Simulation summary

| Formula | Symmetry | Case | Functional | Band gap calculated using r²SCAN+U with explicit 4f electrons [eV] |
|---|---|---|---|---|
| Ce2HfO5 | Pnma | U: 5, valence: 3 | r²SCAN+U, with Ce³⁺ and U = 5 eV | 3.90 |